First-principles data

| crystal | space group | method | E_f [eV/atom] |
|---|---|---|---|
| Lu2ZrO5 | P2_1/c | r2SCAN | -3.82 |
| WNi3P4 | P-6m2 | r2SCAN+rVV10 | -0.29 |
| CoHf2Se6 | P-3m1 | r2SCAN+rVV10 | -1.09 |
| FeScSe3 | C2/m | r2SCAN+rVV10 | -1.08 |
| CoGaTaS5 | P3m1 | HSE06+D3 | -0.82 |
| Ga5Ge3 | P6/mmm | r2SCAN | 0.21 |
| ZnPdGa2Te5 | P3m1 | r2SCAN+rVV10 | -0.40 |
| B5C36N5 | Cm | r2SCAN | -0.27 |